r²SCAN predicts that Fe6Pd5Au (space group Immm) has a site-projected magnetic moment of Au of 0.13 μB.